Simulation summary

Task: estimate the LDA result for Bi substituting for Zr (site 2 of 2) in HfZr2TiN4 (Pmm2) (12.5% Bi).
Answer: density of states within about 0.4 eV of the Fermi energy 0.349 states/eV per atom

Task: estimate the PBE result for HfN (P6_3/mmc) (biaxially strained by +1% in the (0001) plane).
Answer: density of states within about 0.4 eV of the Fermi energy 0.230 states/eV per atom

Q: What does vdW-DF give for NiPt7 (P4/mmm) (dopants on mutually distant sites)?
A: The density of states within about 0.4 eV of the Fermi energy is 1.577 states/eV per atom, the electron spin polarization in an energy window around EF is -14.63 %, the total magnetization of the cell is 3.065 μB and the maximum site-projected spin moment is 0.696 μB.

Q: What does PBEsol give for neutral antisite As on the Ge sublattice in BeGePAs (R3m) (simulation box of 28 atoms)?
A: The density of states within about 0.4 eV of the Fermi energy is 0.144 states/eV per atom.